Task: estimate the r2SCAN+rVV10 result for Pb(AsF6)F (P-1).
Answer: bulk modulus 41 GPa

Q: What does DFT-r2SCAN give for Sr4RhGe (C2/c, No. 15)?
A: The electrons per atom (filled shells, Rh 4d) is 9.1, the band centre from the Fermi level (filled shells, Rh 4d) is -1.66 eV, the electrons per atom (filled shells, Ge 4s) is 1.8, the band centre from the Fermi level (filled shells, Ge 4s) is -7.66 eV, the electrons per atom (filled shells, Ge 4p) is 4.2 and the band centre from the Fermi level (filled shells, Ge 4p) is -1.31 eV.